Relaxed structures from a DFT study of these cases:
- an O vacancy with added H and OH near the interface of SiO2 on Si(001) (model 2)
- an O vacancy near the interface of SiO2 on Si(001) (model 2)

They can include metastable forms and reference structures, such as a clean host or a free molecule. Learned potentials proposed many of the starting structures, and made any amorphous part.

A periodic cell (H8O84Si167, charge +2), relaxed in r2SCAN:
259
Lattice="12.1738 0 0 0 12.1738 0 0.0833 -0.0539 29.9199" pbc="T T T"
H 12.123 8.171 0.075
Si 9.055 6.929 0.202
Si 7.002 10.735 0.531
Si 4.102 5.239 0.667
O 7.844 7.909 0.685
Si 0.918 0.395 0.82
O 8.599 5.55 0.923
H 3.509 1.223 1.13
Si 10.052 2.99 1.09
O 3.862 6.788 1.078
Si 11.147 7.738 1.089
Si 4.898 1.747 1.214
Si 0.015 4.081 1.214
O 2.02 11.406 1.164
Si 10.889 11.629 1.265
Si 7.297 8.835 1.932
O 2.958 9.082 1.917
Si 6.13 0.037 2.21
Si 8.72 4.574 2.23
Si 1.118 2.321 2.302
Si 4.725 3.744 2.369
Si 3.527 7.635 2.425
Si 9.897 1.13 2.49
Si 12.038 6.049 2.462
Si 10.965 9.633 2.467
Si 2.49 10.551 2.469
Si 6.722 4.26 3.537
Si 5.576 7.989 3.528
Si 7.905 0.648 3.643
Si 9.003 9.177 3.637
Si 4.34 11.488 3.624
Si 2.944 2.991 3.678
Si 1.768 6.653 3.716
Si 10.256 5.445 3.825
Si 0.599 10.211 3.842
Si 11.625 1.807 3.875
Si 6.117 6.112 4.904
Si 3.662 1.151 4.984
Si 7.288 2.466 4.998
Si 9.618 7.332 5.046
Si 4.917 9.7 5.025
Si 8.464 10.981 5.031
Si 2.382 4.817 5.056
Si 0.016 12.092 5.137
Si 10.957 3.646 5.167
Si 1.201 8.409 5.171
Si 4.269 5.474 6.316
Si 1.868 0.568 6.417
Si 5.466 1.826 6.359
Si 9.085 3.034 6.431
Si 7.83 6.702 6.423
Si 11.467 7.883 6.444
Si 3.071 9.09 6.415
Si 6.677 10.359 6.424
Si 10.308 11.538 6.42
Si 0.597 4.27 6.492
Si 4.865 3.655 7.725
Si 6.067 0.008 7.758
Si 9.717 1.194 7.773
Si 1.235 2.397 7.779
Si 8.484 4.87 7.775
Si 12.129 6.084 7.825
Si 3.656 7.258 7.754
Si 7.255 8.526 7.786
Si 10.91 9.717 7.795
Si 2.445 10.912 7.779
Si 7.897 0.595 9.122
Si 11.56 1.795 9.122
Si 3.043 3.053 9.122
Si 6.658 4.256 9.136
Si 1.801 6.725 9.135
Si 5.427 7.921 9.145
Si 9.078 9.134 9.149
Si 0.592 10.342 9.126
Si 4.249 11.589 9.125
Si 10.29 5.471 9.164
Si 3.643 1.22 10.501
Si 7.277 2.401 10.475
Si 10.932 3.611 10.476
Si 2.418 4.88 10.47
Si 6.068 6.098 10.488
Si 9.702 7.316 10.505
Si 1.192 8.536 10.522
Si 4.818 9.757 10.491
Si 8.508 10.961 10.514
Si 12.173 12.148 10.514
Si 9.094 2.985 11.831
Si 0.569 4.277 11.811
Si 4.228 5.503 11.839
Si 6.641 10.402 11.819
Si 1.83 0.598 11.878
Si 5.465 1.813 11.871
Si 7.869 6.738 11.858
Si 11.509 7.962 11.868
Si 2.999 9.206 11.882
Si 10.352 11.547 11.889
Si 8.486 4.841 13.117
Si 9.72 1.178 13.246
Si 1.23 2.464 13.157
Si 4.893 3.674 13.179
Si 12.082 6.09 13.157
Si 3.627 7.344 13.175
Si 7.275 8.616 13.178
Si 10.958 9.749 13.325
Si 2.408 10.977 13.344
Si 6.015 12.145 13.264
Si 1.735 6.75 14.434
Si 11.592 1.877 14.521
Si 3.072 3.039 14.508
Si 10.235 5.463 14.508
Si 5.46 7.989 14.513
Si 7.854 0.545 14.6
Si 6.707 4.293 14.55
Si 9.044 9.23 14.618
Si 0.597 10.376 14.761
Si 4.253 11.519 14.751
Si 2.561 4.981 15.691
Si 7.407 2.465 15.85
Si 6.308 6.233 15.825
Si 9.31 7.195 15.784
Si 10.983 3.699 15.881
Si 12.135 0.157 16.023
Si 3.664 1.285 15.975
Si 1.138 8.386 16.014
Si 4.828 9.589 16.13
Si 8.454 10.997 16.153
O 7.814 6.725 16.417
H 10.79 9.58 16.903
Si 0.72 4.441 17.045
Si 11.143 8.126 17.012
Si 4.193 6.041 17.062
Si 5.578 2 17.208
Si 9.343 2.61 17.221
Si 10.089 0.263 17.268
Si 3.19 8.237 17.325
Si 1.815 0.798 17.366
Si 6.719 9.965 17.556
O 0.515 5.853 17.892
O 5.362 3.374 18.05
H 2.213 11.78 18.159
O 6.029 0.872 18.272
Si 1.513 2.854 18.534
H 12.086 5.933 18.64
O 11.091 7.794 18.628
O 9.09 3.372 18.67
Si 4.268 4.368 18.716
O 3.005 8.541 18.924
O 2.944 3.479 19.026
Si 6.014 11.622 19.032
O 9.929 10.101 19.2
Si 7.13 8.412 19.428
Si 10.488 11.603 19.423
O 6.157 7.097 19.488
O 4.524 11.391 19.628
O 8.67 7.91 19.67
Si 10.141 8.583 19.68
O 0.494 2.882 19.796
O 12.063 11.647 19.854
O 4.831 4.902 20.127
Si 8.89 3.196 20.278
O 7.077 11.681 20.254
O 7.896 1.958 20.545
Si 2.927 8.333 20.536
H 6.735 9.236 20.592
O 9.649 0.035 20.671
Si 5.327 6.336 20.681
O 2.316 0.008 20.803
O 10.324 2.875 20.942
O 1.413 7.949 20.945
O 8.239 4.49 21.004
O 4.017 7.232 21.032
Si 3.657 11.276 20.989
Si 8.123 0.441 21.052
O 10.941 8.635 21.064
Si 11.902 2.711 21.208
O 3.272 9.734 21.241
Si 0.744 12.06 21.187
O 0.146 1.263 21.782
O 11.75 6.334 21.787
Si 12.194 7.888 21.769
O 6.292 5.989 21.94
O 4.556 11.75 22.233
O 0.143 3.814 22.293
Si 7.324 4.785 22.327
O 0.647 10.918 22.298
H 7.931 0.298 22.496
O 6.567 3.414 22.765
Si 12.02 5.25 22.947
O 0.122 8.587 23.234
O 8.231 5.225 23.6
Si 12.217 10.174 23.585
O 1.153 5.76 23.723
Si 4.586 0.017 23.784
O 4.942 1.585 23.785
O 10.706 10.721 23.796
O 10.807 5.277 23.993
Si 6.105 2.638 24.114
O 3.128 11.903 24.426
Si 9.422 4.777 24.613
O 5.701 11.399 24.63
O 9.541 3.163 24.727
O 7.327 1.833 24.83
O 8.198 10.633 24.772
O 0.953 10.483 24.893
O 3.232 5.183 25.032
O 5.591 6.351 24.959
O 6.309 8.876 24.95
Si 9.72 11.083 25.028
O 5.506 3.74 25.122
O 9.666 0.525 25.232
Si 1.648 5.378 25.198
Si 6.717 10.387 25.344
Si 8.831 1.9 25.438
Si 4.741 5.091 25.514
Si 2.38 10.965 25.501
O 0.961 3.956 25.617
Si 6.041 7.598 25.881
O 3.308 9.695 25.884
O 9.213 5.446 26.077
O 1.274 6.597 26.203
O 10.295 10.171 26.234
O 2.899 2.41 26.568
O 7.38 7.238 26.715
O 0.436 1.536 26.829
Si 1.369 2.886 26.769
O 4.86 7.904 26.944
O 2.143 11.734 26.902
O 8.762 2.215 27.024
O 6.661 10.532 26.98
O 4.726 5.166 27.133
H 3.623 2.66 27.152
Si 8.278 6.017 27.265
Si 3.722 8.984 27.287
O 12.009 8.485 27.505
Si 1.086 7.416 27.587
Si 11.121 9.856 27.573
Si 0.892 0.211 27.677
O 7.308 4.809 27.77
O 2.42 8.279 27.935
O 11.994 11.191 27.875
O 5.43 2.917 28.087
O 1.145 3.673 28.152
Si 5.773 4.51 28.157
O 5.487 0.288 28.267
O 4.399 10.047 28.325
Si 5.81 10.861 28.342
O 9.272 0.133 28.502
Si 8.864 1.703 28.532
O 9.146 6.587 28.52
O 0.909 6.269 28.743
O 9.996 9.762 28.771
Si 5.856 1.668 29.034
O 1.258 0.728 29.179
O 7.449 1.799 29.306
Si 1.306 4.777 29.291
O 9.87 2.622 29.408
O 5.492 5.117 29.624
Si 9.379 11.07 29.576
O 2.87 4.715 29.769

A periodic cell (H8O84Si167, charge +2), relaxed in r2SCAN:
259
Lattice="12.1738 0 0 0 12.1738 0 0.0833 -0.0539 29.9199" pbc="T T T"
H 12.111 8.188 0.055
Si 9.05 6.961 0.206
Si 7.017 10.76 0.533
Si 4.092 5.255 0.658
O 7.835 7.948 0.655
Si 0.918 0.42 0.813
O 8.58 5.592 0.933
H 3.51 1.239 1.114
Si 10.047 3.019 1.084
O 3.842 6.804 1.051
Si 11.146 7.764 1.085
O 2.026 11.432 1.137
Si 4.895 1.768 1.209
Si 0.01 4.105 1.209
Si 10.894 11.655 1.253
Si 7.297 8.854 1.93
O 2.965 9.106 1.883
Si 6.13 0.063 2.203
Si 8.714 4.597 2.224
Si 1.115 2.344 2.293
Si 4.719 3.765 2.363
Si 3.52 7.655 2.405
Si 2.494 10.572 2.445
Si 9.902 1.16 2.476
Si 12.034 6.074 2.455
Si 10.974 9.664 2.457
Si 6.719 4.276 3.528
Si 5.568 8.004 3.496
Si 7.909 0.669 3.627
Si 9.012 9.194 3.611
Si 4.336 11.503 3.604
Si 2.939 3.01 3.671
Si 1.774 6.679 3.695
Si 10.254 5.462 3.814
Si 0.616 10.228 3.819
Si 11.628 1.819 3.868
Si 6.108 6.13 4.887
Si 3.657 1.167 4.965
Si 7.287 2.482 4.984
Si 2.37 4.842 5.042
Si 9.616 7.355 5.034
Si 4.916 9.717 5.003
Si 8.469 10.999 5.006
Si 0.027 12.111 5.119
Si 10.95 3.659 5.151
Si 1.199 8.433 5.157
Si 5.465 1.831 6.341
Si 4.269 5.481 6.298
Si 1.873 0.566 6.406
Si 9.09 3.036 6.418
Si 7.834 6.708 6.396
Si 11.477 7.891 6.42
Si 3.08 9.095 6.389
Si 6.681 10.361 6.392
Si 10.312 11.544 6.39
Si 0.596 4.273 6.476
Si 6.071 0.011 7.728
Si 4.857 3.659 7.707
Si 3.656 7.273 7.733
Si 9.716 1.194 7.754
Si 1.227 2.399 7.759
Si 8.476 4.875 7.754
Si 12.118 6.092 7.804
Si 7.255 8.535 7.759
Si 10.911 9.733 7.766
Si 2.459 10.919 7.759
Si 7.898 0.579 9.1
Si 11.563 1.779 9.11
Si 3.041 3.035 9.106
Si 6.665 4.246 9.114
Si 10.296 5.46 9.142
Si 1.807 6.717 9.106
Si 5.439 7.917 9.121
Si 9.084 9.127 9.116
Si 0.593 10.34 9.096
Si 4.265 11.569 9.107
Si 2.413 4.876 10.44
Si 3.636 1.195 10.48
Si 7.261 2.381 10.451
Si 10.92 3.6 10.456
Si 6.069 6.096 10.463
Si 9.699 7.318 10.472
Si 1.196 8.543 10.482
Si 4.843 9.756 10.48
Si 8.508 10.948 10.492
Si 12.175 12.135 10.503
Si 5.457 1.77 11.845
Si 9.095 2.94 11.796
Si 0.579 4.248 11.782
Si 4.242 5.473 11.8
Si 7.887 6.723 11.833
Si 11.517 7.946 11.829
Si 3.005 9.198 11.845
Si 6.668 10.372 11.834
Si 1.831 0.566 11.876
Si 10.347 11.518 11.873
Si 1.223 2.445 13.142
Si 4.864 3.63 13.142
Si 8.445 4.799 13.061
Si 12.091 6.083 13.108
Si 3.647 7.342 13.099
Si 9.696 1.144 13.229
Si 7.303 8.584 13.205
Si 10.963 9.717 13.311
Si 6.013 12.123 13.265
Si 2.417 10.945 13.353
Si 10.241 5.382 14.415
Si 1.779 6.721 14.356
Si 11.585 1.82 14.476
Si 3.068 3.002 14.498
Si 6.687 4.227 14.496
Si 5.451 7.958 14.486
Si 7.847 0.524 14.601
Si 9.084 9.261 14.685
Si 0.561 10.381 14.768
Si 4.255 11.498 14.762
Si 9.117 7.087 15.563
Si 2.566 4.983 15.655
Si 6.197 6.147 15.746
Si 10.923 3.631 15.826
Si 7.378 2.445 15.853
Si 1.333 8.409 15.94
Si 3.66 1.269 15.993
Si 12.127 0.164 16.052
Si 4.9 9.576 16.123
Si 8.458 11.023 16.196
O 7.738 6.642 16.325
H 10.457 7.114 16.695
Si 0.717 4.3 16.883
Si 4.189 6.001 17.065
Si 5.571 1.967 17.221
Si 9.308 2.61 17.221
Si 10.082 0.298 17.281
Si 11.894 7.385 17.289
Si 3.308 8.235 17.334
Si 1.813 0.806 17.392
Si 6.769 9.938 17.572
O 0.217 5.804 17.845
O 5.331 3.308 18.114
H 2.185 11.802 18.213
O 6.057 0.819 18.252
Si 1.504 2.879 18.547
O 9.099 3.392 18.667
Si 4.28 4.366 18.733
O 11.481 7.971 18.705
H 12.175 5.652 18.783
O 2.99 8.533 18.914
Si 6.028 11.587 19.041
O 2.9 3.561 19.055
O 10.043 10.12 19.072
O 8.911 7.826 19.383
Si 7.339 8.364 19.364
Si 10.515 11.641 19.412
O 6.292 7.111 19.504
Si 10.297 8.637 19.608
O 4.53 11.364 19.619
O 0.431 3.037 19.756
O 12.085 11.701 19.852
O 4.875 4.943 20.11
Si 8.882 3.185 20.272
O 7.064 11.655 20.284
O 7.908 1.925 20.504
Si 2.952 8.346 20.536
H 7.174 9.173 20.59
O 9.641 -0.034 20.678
Si 5.4 6.368 20.67
O 2.346 0.034 20.791
O 10.309 2.847 20.944
O 8.238 4.479 20.996
O 4.091 7.278 20.988
O 1.443 7.931 20.953
Si 3.675 11.287 20.992
Si 8.125 0.419 21.059
O 10.971 8.704 21.055
Si 11.893 2.77 21.196
O 3.26 9.751 21.24
Si 0.776 12.106 21.182
O 0.215 1.34 21.732
O 11.73 6.391 21.787
Si 12.215 7.934 21.78
O 6.328 6.006 21.943
O 4.578 11.754 22.228
O 0.113 3.879 22.273
Si 7.338 4.784 22.334
O 0.654 10.982 22.302
H 7.942 0.318 22.506
O 6.572 3.416 22.748
Si 12.008 5.306 22.958
O 0.15 8.645 23.228
O 8.245 5.226 23.597
Si 12.227 10.232 23.594
O 1.152 5.81 23.71
Si 4.603 0.028 23.784
O 4.957 1.595 23.768
O 10.71 10.758 23.784
O 10.801 5.325 24.003
Si 6.112 2.652 24.111
O 3.141 11.921 24.412
Si 9.427 4.794 24.629
O 5.717 11.413 24.625
O 9.563 3.181 24.72
O 7.342 1.859 24.817
O 8.207 10.652 24.765
O 6.321 8.891 24.943
O 0.961 10.536 24.896
O 3.238 5.22 24.994
O 5.601 6.367 24.95
Si 9.725 11.105 25.029
O 5.507 3.764 25.097
O 9.674 0.548 25.226
Si 1.657 5.414 25.187
Si 8.842 1.924 25.44
Si 6.73 10.399 25.351
Si 4.74 5.112 25.503
Si 2.395 11.002 25.509
O 0.962 3.99 25.583
Si 6.047 7.614 25.878
O 3.31 9.724 25.885
O 9.209 5.46 26.085
O 1.287 6.629 26.193
O 10.312 10.185 26.217
O 2.913 2.501 26.518
Si 1.371 2.925 26.747
O 7.384 7.256 26.711
O 0.45 1.567 26.804
O 4.858 7.922 26.928
O 2.166 11.787 26.898
O 8.766 2.245 27.017
O 6.672 10.546 26.98
O 4.717 5.179 27.118
H 3.608 2.624 27.173
Si 8.271 6.033 27.277
Si 3.73 9.007 27.288
O 12.019 8.511 27.489
Si 1.093 7.44 27.587
Si 11.131 9.882 27.568
Si 0.898 0.249 27.67
O 7.294 4.824 27.756
O 12.01 11.219 27.843
O 2.426 8.305 27.931
O 5.42 2.928 28.073
O 1.132 3.708 28.125
Si 5.759 4.521 28.15
O 5.498 0.305 28.255
O 4.413 10.066 28.32
Si 5.826 10.879 28.352
O 9.271 0.159 28.485
Si 8.866 1.729 28.53
O 9.145 6.599 28.522
O 0.914 6.289 28.731
O 10.003 9.796 28.756
Si 5.855 1.686 29.032
O 1.255 0.767 29.167
O 7.448 1.831 29.293
Si 1.301 4.794 29.286
O 9.87 2.653 29.396
O 5.482 5.132 29.612
Si 9.383 11.101 29.573
O 2.869 4.718 29.747

A periodic cell (H8O84Si167, charge +2), relaxed in r2SCAN:
259
Lattice="12.1738 0 0 0 12.1738 0 0.0833 -0.0539 29.9199" pbc="T T T"
H 12.105 8.19 0.065
Si 9.044 6.971 0.222
Si 7.001 10.758 0.55
Si 4.063 5.252 0.662
O 7.825 7.951 0.673
Si 0.904 0.416 0.815
O 8.573 5.595 0.935
H 3.497 1.239 1.121
Si 10.023 3.016 1.082
O 3.804 6.801 1.055
Si 11.139 7.771 1.096
O 2.013 11.434 1.148
Si 4.882 1.769 1.218
Si 12.157 4.107 1.227
Si 10.878 11.655 1.259
Si 7.282 8.858 1.945
O 2.947 9.111 1.892
Si 6.117 0.067 2.215
Si 8.697 4.601 2.227
Si 1.097 2.345 2.295
Si 4.7 3.769 2.366
Si 3.498 7.658 2.409
Si 9.885 1.162 2.479
Si 12.017 6.08 2.467
Si 10.961 9.67 2.468
Si 2.48 10.577 2.457
Si 6.699 4.288 3.529
Si 5.548 8.011 3.498
Si 7.894 0.68 3.635
Si 8.997 9.207 3.622
Si 4.32 11.512 3.611
Si 2.919 3.019 3.673
Si 1.756 6.69 3.705
Si 10.233 5.473 3.819
Si 0.599 10.242 3.83
Si 11.609 1.828 3.871
Si 6.09 6.142 4.888
Si 3.639 1.18 4.969
Si 7.269 2.497 4.987
Si 2.353 4.852 5.044
Si 9.599 7.368 5.04
Si 4.9 9.727 5.006
Si 8.455 11.014 5.015
Si 12.183 12.126 5.128
Si 10.934 3.673 5.153
Si 1.182 8.447 5.164
Si 5.445 1.85 6.343
Si 4.25 5.5 6.297
Si 1.855 0.587 6.412
Si 9.071 3.058 6.42
Si 7.814 6.725 6.396
Si 11.459 7.911 6.426
Si 3.062 9.116 6.392
Si 6.662 10.379 6.394
Si 10.294 11.567 6.402
Si 0.577 4.293 6.479
Si 6.052 0.031 7.728
Si 4.839 3.683 7.705
Si 3.635 7.294 7.729
Si 9.695 1.222 7.759
Si 1.21 2.423 7.763
Si 8.459 4.899 7.757
Si 12.102 6.115 7.808
Si 7.237 8.554 7.757
Si 10.896 9.755 7.773
Si 2.445 10.941 7.763
Si 7.872 0.612 9.102
Si 11.545 1.81 9.111
Si 3.024 3.071 9.106
Si 6.643 4.275 9.113
Si 10.277 5.493 9.143
Si 1.791 6.746 9.109
Si 5.415 7.944 9.111
Si 9.063 9.152 9.112
Si 0.581 10.364 9.101
Si 4.248 11.597 9.112
Si 2.399 4.912 10.448
Si 12.159 -0.01 10.499
Si 3.626 1.236 10.476
Si 7.231 2.416 10.456
Si 10.903 3.635 10.453
Si 6.045 6.13 10.452
Si 9.68 7.351 10.475
Si 1.184 8.569 10.494
Si 4.829 9.778 10.477
Si 8.484 10.977 10.479
Si 9.073 2.977 11.783
Si 0.558 4.295 11.782
Si 4.23 5.517 11.808
Si 7.852 6.769 11.817
Si 11.497 7.985 11.839
Si 6.649 10.404 11.825
Si 1.818 0.619 11.86
Si 5.423 1.828 11.867
Si 2.998 9.223 11.855
Si 10.328 11.532 11.854
Si 8.41 4.844 13.024
Si 1.206 2.494 13.135
Si 12.063 6.121 13.118
Si 3.658 7.378 13.131
Si 5.985 -0.013 13.247
Si 9.68 1.162 13.186
Si 4.829 3.696 13.183
Si 7.315 8.636 13.195
Si 10.943 9.756 13.323
Si 2.423 11.004 13.324
Si 11.558 1.844 14.433
Si 10.169 5.445 14.395
Si 1.754 6.777 14.369
Si 3.004 3.103 14.534
Si 6.69 4.276 14.502
Si 5.482 8.028 14.497
Si 7.845 0.514 14.55
Si 9.091 9.196 14.703
Si 0.574 10.462 14.732
Si 4.229 11.572 14.763
Si 10.824 3.626 15.741
Si 6.271 6.226 15.745
Si 7.369 2.421 15.792
Si 2.457 5.05 15.757
Si 9.255 7.101 15.8
Si 1.38 8.536 15.883
Si 12.114 0.22 16.019
Si 3.633 1.363 15.991
Si 4.873 9.657 16.125
Si 8.446 11.005 16.136
O 7.764 6.665 16.419
H 12.113 8.043 16.543
Si 0.321 4.834 16.798
Si 4.196 6.132 16.985
Si 10.075 0.221 17.232
Si 5.565 2.052 17.183
Si 9.268 2.53 17.182
Si 11.2 6.812 17.169
Si 1.769 0.951 17.375
Si 3.288 8.307 17.362
Si 6.723 10.087 17.59
O 5.455 3.49 17.947
O 5.924 0.989 18.347
H 2.14 12.001 18.269
O 0.457 4.061 18.406
O 8.982 3.251 18.647
Si 4.394 4.516 18.597
O 11.18 7.163 18.749
O 10.738 9.769 18.668
O 3.014 3.672 18.773
Si 1.661 2.846 18.854
H 11.823 3.97 18.967
O 3.04 8.525 18.964
Si 5.967 11.732 19.088
Si 10.668 11.319 19.203
Si 7.267 8.525 19.387
O 6.339 7.175 19.474
O 8.844 8.102 19.472
Si 10.424 8.41 19.496
O 4.482 11.419 19.67
O 12.126 11.739 19.799
O 4.921 4.989 20.037
Si 9.206 3.076 20.248
O 6.988 11.881 20.332
O 1.23 2.739 20.39
O 10.849 3.09 20.391
O 9.568 11.367 20.398
Si 5.505 6.374 20.639
Si 3.027 8.305 20.587
H 6.954 9.298 20.611
O 8.695 1.656 20.77
O 2.294 0.021 20.928
O 11.119 8.554 20.927
Si 8.376 0.094 21.049
O 4.223 7.295 21.043
O 1.558 7.792 21.026
O 8.497 4.262 21.082
Si 3.645 11.284 21.053
Si 0.705 12.018 21.219
O 3.26 9.735 21.273
Si 12.104 2.665 21.363
O 6.512 5.901 21.818
O 11.789 6.239 21.809
Si 0.109 7.784 21.765
O 12.13 1.141 21.877
O 0.573 10.795 22.223
Si 7.46 4.66 22.298
O 4.578 11.73 22.274
H 8.281 12.019 22.481
O 12.149 3.704 22.562
O 6.612 3.328 22.677
Si 12.001 5.237 23.059
O 0.112 8.507 23.219
O 8.269 5.125 23.617
Si 12.196 10.097 23.568
O 1.184 5.732 23.744
Si 4.6 0.013 23.826
O 4.971 1.578 23.804
O 10.692 10.653 23.789
Si 6.163 2.615 24.077
O 10.804 5.387 24.104
O 3.128 11.905 24.433
Si 9.447 4.761 24.681
O 5.706 11.402 24.68
O 7.409 1.826 24.759
O 9.642 3.151 24.757
O 0.968 10.452 24.832
O 8.201 10.646 24.799
O 5.592 6.373 24.923
O 5.601 3.765 25.049
O 3.273 5.13 25.002
O 6.324 8.881 24.973
Si 9.734 11.058 25.039
O 9.725 0.506 25.214
Si 1.7 5.359 25.223
Si 8.891 1.882 25.431
Si 6.728 10.387 25.39
Si 4.79 5.082 25.478
Si 2.372 10.949 25.492
O 0.989 3.949 25.629
Si 6.034 7.594 25.888
O 3.301 9.684 25.88
O 9.184 5.415 26.128
O 1.34 6.592 26.212
O 10.309 10.144 26.234
O 2.896 2.412 26.628
O 7.357 7.209 26.73
O 0.428 1.528 26.816
Si 1.359 2.879 26.8
O 4.843 7.894 26.937
O 2.113 11.718 26.882
O 8.758 2.194 27.006
O 6.677 10.526 27.017
O 4.771 5.155 27.091
H 3.607 2.655 27.231
Si 8.262 6.01 27.316
Si 3.719 8.985 27.294
O 12.013 8.475 27.49
Si 1.095 7.413 27.596
Si 11.118 9.842 27.59
Si 0.877 0.207 27.677
O 7.314 4.794 27.83
O 2.416 8.29 27.949
O 11.985 11.183 27.875
O 5.41 2.917 28.088
O 1.082 3.67 28.166
Si 5.766 4.505 28.17
O 5.473 0.289 28.267
O 4.4 10.048 28.32
Si 5.81 10.865 28.375
O 9.266 0.133 28.489
Si 8.857 1.701 28.528
O 9.142 6.614 28.537
O 0.893 6.267 28.738
O 9.986 9.763 28.775
Si 5.84 1.667 29.041
O 1.25 0.737 29.165
O 7.436 1.802 29.288
Si 1.274 4.776 29.305
O 9.851 2.638 29.394
O 5.451 5.139 29.613
Si 9.371 11.08 29.583
O 2.849 4.703 29.744
